Computed values

Q: What does LDA on r2SCAN+rVV10 geometries give for a freestanding (001)-oriented antipolar Pbca ZrO2 thin film with a thickness of 6 cation layers (Miller indices referred to a 10.1 × 5.3 × 5.1 Å cell, 5 H2O adsorbed per 53 Å² surface cell on each side) (remark: the same calculation in r2SCAN+rVV10 missed its lab check)?
A: The surface energy γ (mean of both faces, relative to the crystal and free H2O at 0 K) is -0.88 J m-2 and the ΔE_ads per H2O vs. the bare slab (exothermic if negative) is -1.859 eV.

Q: What does r2SCAN on r2SCAN+rVV10 geometries give for a substrate-free ultrathin HfO2 film (polar orthorhombic Pmn21 parent phase, (110) orientation, 2 cation layers) (indices based on a 3.4 × 5.1 × 3.8 Å unit cell, bare surfaces) (remark: not checked against measurements)?
A: The surface energy γ (mean of both faces) is 1.39 J m-2, the excess energy over the monoclinic bulk crystal (space group P21/c) is 1133.4 meV per cation, the polymorph energy of the bulk from which the slab was cut, measured from the monoclinic (P21/c) bulk is 125.0 meV per cation and the abs. face-to-face vacuum-level offset is 0.00 eV.

Q: What does r2SCAN on r2SCAN+rVV10 geometries give for a free-standing Hf0.5Zr0.5O2 slab (parent phase: monoclinic P21/c, orientation: (001), cation layers: 6) (Hf and Zr occupying alternate planes, 2×1 surface unit cell, adsorbate-free) (remark: not checked against measurements)?
A: The surface energy γ (mean of both faces) is 1.67 J m-2, the excess energy over the monoclinic bulk crystal (space group P21/c) is 461.4 meV per cation, the polymorph energy of the bulk from which the slab was cut, measured from the monoclinic (P21/c) bulk is 0.3 meV per cation and the abs. face-to-face vacuum-level offset is 0.48 eV.

Q: What does LDA on r2SCAN+rVV10 geometries give for a free-standing (210) film of 5 cation layers cut from brookite (Pbca) TiO2 (indexed on a 9.2 × 5.4 × 5.1 Å cell, bare) (remark: not checked against measurements)?
A: The surface energy γ (mean of both faces) is 0.98 J m-2 and the abs. face-to-face vacuum-level offset is 0.00 eV.